First-principles data

CaCu5-type LaCo5 (space group P6/mmm), -1.2% biaxial strain in the (11-20) plane / DFT (PBEsol) / strain normal to the (11-20) plane: 1.698 %
wurtzite gallium monophosphide (space group P6<sub>3</sub>mc), +3% biaxial strain in the (11-20) plane / DFT (PBEsol) / strain normal to the (11-20) plane: -1.393 %
hexagonal trisodium antimonide, -1.2% biaxial strain in the (11-20) plane / DFT (PBEsol) / strain normal to the (11-20) plane: 0.547 %
ordered MgS<sub>0.5</sub>Te<sub>0.5</sub> (space group P3m1), +1.2% biaxial strain in the (11-20) plane / DFT (PBE) / strain normal to the (11-20) plane: -1.092 %
corundum-type diindium trioxide (space group R-3c), +1% biaxial strain in the (11-20) plane / DFT (PBEsol) / strain normal to the (11-20) plane: -0.943 %
nitratine (nitrate of soda), -0.75% biaxial strain in the (11-20) plane / DFT (PBE) / strain normal to the (11-20) plane: 0.484 %
W<sub>4</sub>Cr (space group R-3m), -3% biaxial strain in the (11-20) plane / DFT (PBE) / strain normal to the (11-20) plane: 2.551 %
wurtzite boron nitride, +2% biaxial strain in the (11-20) plane / DFT (PBEsol) / strain normal to the (11-20) plane: -0.383 %